Calculated properties

[RPA@r2SCAN] chalcopyrite AgAlS2: ΔE_f = -1.02 eV per atom
[rev-vdW-DF2] F6 Hg1 Mo1 in No. 194: ΔE_f = -2.22 eV per atom